{"compound": "Pd3Pt3Cu4", "space_group": "P2/c", "system": "(2,2) superlattice", "method": "r2SCAN", "calculated electronic band gap [eV]": 0.00}